Simulation summary

| Compound | Functional | Remark | E<sub>seg</sub> relative to the same defect in bulk TaN (negative = bound) [eV] |
|---|---|---|---|
| interstitial H hopping along the (11-22) twin boundary in WC-type TaN | RPBE | not checked against measurements | -1.44 |